With PBEsol on r2SCAN+rVV10 geometries, we obtain for (Lu, Ta) co-doped anatase TiO₂ (1 Lu_Ti + 1 Ta_Ti in 16 f.u.) (lowest-energy configuration found, zero stress, space group Pm, axes of the ideal anatase cell with a ≤ b) (remark: not checked against measurements) a mean Z*aa(Ti) of 6.43 e, a mean Ti BEC along b of 6.49 e, a mean Z*cc(Ti) of 5.55 e, a mean Z*aa(Lu) of 4.31 e, a mean Lu BEC along b of 4.20 e and a mean Z*cc(Lu) of 4.20 e.
With PBEsol on r2SCAN+rVV10 geometries, we obtain for anatase TiO2 with 1 P for Ti and 1 N for O in 16 formula units (lowest arrangement found, stress-free, space group P1, the ideal anatase cell's axes a ≤ b) (remark: not checked against measurements) a mean Z*aa(Ti) of 6.43 e, a mean Ti BEC along b of 6.07 e, a mean Z*cc(Ti) of 5.56 e, a mean Z*aa(P) of 4.58 e, a mean P BEC along b of 4.90 e and a mean Z*cc(P) of 4.57 e.
With PBEsol on r2SCAN+rVV10 geometries, we obtain for (In, P) co-doped anatase TiO₂ (1 In_Ti + 1 P_Ti in 16 f.u.) (lowest-energy configuration found, zero stress, space group Pm, axes of the ideal anatase cell with a ≤ b) (remark: not checked against measurements) a mean Z*aa(Ti) of 6.74 e, a mean Ti BEC along b of 5.96 e, a mean Z*cc(Ti) of 5.32 e, a mean Z*aa(In) of 3.18 e, a mean In BEC along b of 4.00 e and a mean Z*cc(In) of 4.01 e.
Calculations on perovskite-type CaTiO₃ in which lead replaces 1 of the calcium atoms in 8 formula units (at zero stress, Pm phase, pseudocubic a ≤ b ≤ c) with PBEsol on r2SCAN+rVV10 geometries (remark: not checked against measurements) yield a mean Z*aa(Ti) of 7.00 e, a mean Ti BEC along b of 6.81 e, a mean Z*cc(Ti) of 6.83 e, a mean Z*aa(O) of -3.19 e, a mean O BEC along b of -3.15 e and a mean Z*cc(O) of -3.15 e.
With PBEsol on r2SCAN+rVV10 geometries, we obtain for perovskite-type CaTiO₃ in which cadmium replaces 1 of the calcium atoms in 8 formula units (at zero stress, Pm phase, pseudocubic a ≤ b ≤ c) (remark: not checked against measurements) a mean Z*aa(Ti) of 6.95 e, a mean Ti BEC along b of 6.90 e, a mean Z*cc(Ti) of 6.67 e, a mean Z*aa(O) of -3.13 e, a mean O BEC along b of -3.12 e and a mean Z*cc(O) of -3.04 e.